Computed values

crystal, space group, case, method, remark, result
27R-SiC, -, "+2% [0001] uniaxial strain, lateral dimensions fixed", DFT-r2SCAN, -, mean distance to the nearest neighbour 1.891 Å; shortest distance from Si to its first shell of neighbours 1.890 Å; longest distance from Si to its first shell of neighbours 1.925 Å
AuFeI4, No. 82, -, rev-vdW-DF2, not the ground state, net magnetic moment 0.82 μB/atom
V4SiTe8, No. 216, -, DFT-r2SCAN, doubtful, volume 26.6 Å³/atom
LaMo2Ga2C, No. 123, -, PET-OMAD-S (machine-learned potential), -, shear modulus (Hill average) 72.31 GPa; Young's modulus (Hill average) 186.1 GPa; elastic constant C11 309.5 GPa; elastic constant C12 96.71 GPa; elastic constant C13 77.73 GPa; elastic constant C33 210.7 GPa